First-principles data

CH₂C(O)CHC(O)O* fragmentation step giving CH₂C(CH)O* + CO₂* on an Cu(111) slab by r2SCAN+rVV10//rev-vdW-DF2 (remark: the same calculation in rev-vdW-DF2 missed its lab check) => activation barrier from the adsorbed reactant 1.25 eV
gaseous PO, name: phosphorus monoxide by PBE0-D3(BJ)//ωB97X-D3(BJ) (remark: not checked against measurements) => vertical ionization energy 8.70 eV, adiabatic ionization energy 8.60 eV, vertical electron affinity 1.14 eV, adiabatic electron affinity 1.24 eV, anion vertical detachment energy 1.34 eV